formula; theory; remark; common logarithm of the desorption rate coefficient k_des in s⁻¹ at 200 °C; common logarithm of the desorption rate coefficient k_des in s⁻¹ at 300 °C; common logarithm of the desorption rate coefficient k_des in s⁻¹ at 400 °C
CH3NCH2 adsorbed on Si-terminated C49-TiSi2(021) (axes a < c < b); detailed balance with unit sticking on optB88-vdW//rev-vdW-DF2; the same calculation in rev-vdW-DF2 missed its lab check on binding energies; 1.1; 4.0; 6.1